Calculated properties

## Sr2PdAuAs2 (P-6m2, No. 187)
r²SCAN results
As 4p electron count per atom (filled states): 4.3
mean energy of the filled arsenic 4p states measured from the Fermi level: -2.52 eV

## ordered CoIn0.2Al0.8 (P4/mmm, No. 123)
r²SCAN results
V/N: 12.1 Å³/atom

## Rh2Pt2Zn (C2/m, No. 12)
r²SCAN results
V/N: 14.3 Å³/atom

## BaMgGa2Al2 (P-3m1, No. 164)
r²SCAN results
width of the hyperbolic frequency range: 0.00 eV
mean interband ε″ (800–2500 nm): 26